DFT results

vacancy-compensated Ho-doped Pca2₁ Hf0.5Zr0.5O2, Ho on 6.25% of cation sites and vacancies on 1.56% of O sites, stress-free, one quasi-random Hf15Zr15Ho2O63 cell, uniform polarization reversal with oxygen crossing the cation planes, through Pbcm
functional: r2SCAN+rVV10
remark: this method missed its lab check; real films switch at far lower fields
theoretical intrinsic coercivity from the steepest slope of the polarization-reversal path, forward: 17.3 MV/cm
intrinsic coercive field from max. dE/dP along the path, backward switching: 15.8 MV/cm

diamond cubic Si in Fd-3m, Zn on Si's site next to interstitial Cr, charge +1, spin 3/2, about C3v symmetry, nucleus: Si with 3 Si at 2.36 Å, 1 Zn at 2.55 Å and 1 Cr at 2.61 Å, 2.61 Å from the atom with the most spin, mean of 3 alike
functional: DFT-HSE06
remark: may be spin-contaminated; the isotropic part lacks core polarization
isotropic part of the ²⁹Si hyperfine tensor: 28.9 MHz
axial component b of the ²⁹Si hyperfine tensor (A∥ = a + 2b): 6.45 MHz